First-principles data

a shorted capacitor of polar (Pca21) Hf0.5Zr0.5O2 (111) between Rh(111) electrodes, 6 cation planes thick, ordered alloy, fcc Rh strained to fit the film, abrupt single-domain model, polarization counted from cubic fluorite, polarized from bottom to top, with one O vacancy just above cation plane 4 from the bottom (by its place in the cubic fluorite), on a site that is fourfold in the bulk, one per 45 Å², neutral cell | PBEsol with a finer k-mesh on r2SCAN+rVV10 geometries (remark: not checked against measurements) | uncorrected vacancy formation energy referenced to O₂ at 0 K 5.93 eV